First-principles data

Within the study of a defect in DD-RSH-CAM (with r2SCAN's lattice and size correction), interstitial Cl in orthorhombic GeS2 [Fdd2] is found to have a defect's donor level by DD-RSH-CAM, below the conduction-band bottom of 2.43 eV, a defect's acceptor level by DD-RSH-CAM, above the valence-band top of 2.24 eV and a defect's deepest level by DD-RSH-CAM, from the nearer band edge of 2.24 eV.
Within a hydrogen-like model (on r2SCAN's band mass), an interstitial Zn atom in ordered Ba0.5Sr0.5O [R-3m] (remark: a hydrogen-like estimate) is found to have a defect's donor level by DD-RSH-CAM, below the conduction-band bottom of 0.01 eV and a defect's deepest level by DD-RSH-CAM, from the nearer band edge of 0.03 eV.
Na on Al's site in MgAl2Se2S2 [R-3m] was studied in the study of a defect in DD-RSH-CAM (with r2SCAN+rVV10's lattice and size correction), where its defect's donor level by DD-RSH-CAM, below the conduction-band bottom equals 2.75 eV, its defect's acceptor level by DD-RSH-CAM, above the valence-band top equals 1.75 eV and its defect's deepest level by DD-RSH-CAM, from the nearer band edge equals 1.75 eV.
Within the study of a defect in DD-RSH-CAM (with r2SCAN+rVV10's lattice and size correction), an interstitial Na atom in alacranite (As8S9) [P2/c] is found to have a defect's donor level by DD-RSH-CAM, below the conduction-band bottom of 0.44 eV, a defect's acceptor level by DD-RSH-CAM, above the valence-band top of 2.63 eV and a defect's deepest level by DD-RSH-CAM, from the nearer band edge of 0.44 eV.
Within the study of a defect in DD-RSH-CAM (with r2SCAN+rVV10's lattice and size correction), an interstitial Cu atom in wurtzite ZnTe [P63mc] is found to have a defect's donor level by DD-RSH-CAM, below the conduction-band bottom of 0.71 eV, a defect's acceptor level by DD-RSH-CAM, above the valence-band top of 2.45 eV and a defect's deepest level by DD-RSH-CAM, from the nearer band edge of 0.71 eV.
An interstitial Se atom in InSiTe3 [P-31m] was studied in the study of a defect in DD-RSH-CAM (with r2SCAN+rVV10's lattice and size correction), where its defect's donor level by DD-RSH-CAM, below the conduction-band bottom equals 0.47 eV and its defect's deepest level by DD-RSH-CAM, from the nearer band edge equals 0.50 eV.
Within the study of a defect in DD-RSH-CAM (with r2SCAN's lattice and size correction), an interstitial Sc atom in InY3O6 [R-3] is found to have a defect's donor level by DD-RSH-CAM, below the conduction-band bottom of 1.45 eV, a defect's acceptor level by DD-RSH-CAM, above the valence-band top of 5.39 eV and a defect's deepest level by DD-RSH-CAM, from the nearer band edge of 1.95 eV.
Within the study of a defect in DD-RSH-CAM (with r2SCAN's lattice and size correction), an interstitial Cl atom in ordered Mg2.5Zn0.5N2 [Pmmn] is found to have a defect's donor level by DD-RSH-CAM, below the conduction-band bottom of 0.47 eV, a defect's acceptor level by DD-RSH-CAM, above the valence-band top of 2.42 eV and a defect's deepest level by DD-RSH-CAM, from the nearer band edge of 0.47 eV.
Within the study of a defect in DD-RSH-CAM (with r2SCAN's lattice and size correction), an interstitial N atom in rutile SnO2 is found to have a defect's donor level by DD-RSH-CAM, below the conduction-band bottom of 1.10 eV, a defect's acceptor level by DD-RSH-CAM, above the valence-band top of 3.88 eV and a defect's deepest level by DD-RSH-CAM, from the nearer band edge of 1.89 eV.
Within a hydrogen-like model (on r2SCAN's band mass), an interstitial Al atom in alpha-ZnP2 [P43212] (remark: a hydrogen-like estimate) is found to have a defect's donor level by DD-RSH-CAM, below the conduction-band bottom of 0.16 eV.
Within the study of a defect in DD-RSH-CAM (with r2SCAN's lattice and size correction), interstitial Co in Mg3ZnO4 [Cm] is found to have a defect's donor level by DD-RSH-CAM, below the conduction-band bottom of 0.34 eV, a defect's acceptor level by DD-RSH-CAM, above the valence-band top of 6.40 eV and a defect's deepest level by DD-RSH-CAM, from the nearer band edge of 0.86 eV.
An interstitial N atom in ordered GeSe0.875S0.125 [P-1] was studied in the study of a defect in DD-RSH-CAM (with r2SCAN+rVV10's lattice and size correction), where its defect's donor level by DD-RSH-CAM, below the conduction-band bottom equals 1.14 eV and its defect's acceptor level by DD-RSH-CAM, above the valence-band top equals 0.27 eV.